First-principles data

| formula | symmetry | method | effective hole mass m_h* along the direction of largest mass [m_0] | separation ΔE between the top valence band and the next lower band at the hole band edge [eV] | smallest splitting between the lowest and next conduction bands near the conduction band minimum [eV] | minimum energy spacing between the highest and second-highest valence bands near the band edge [eV] | larger of mean m_e* and mean m_h* at the r²SCAN level [m_0] | max(m_e*, m_h*)/min(m_e*, m_h*) from r2SCAN mean effective masses |
|---|---|---|---|---|---|---|---|---|
| LuOBr | P4/nmm | DFT (r2SCAN) | 2.44 | 0.09 | 0.25 | 0.01 | 1.81 | 3.37 |